formula; symmetry; functional; remark; mixing enthalpy with respect to Pmm2 Ta3Ti5Si8 and Pmm2 Ta3Hf5Si8 [meV per atom]
Ta3Hf4TiSi8; Pmm2, No. 25; rVV10; doubtful: it includes the strain energy of another functional's geometry; 3.558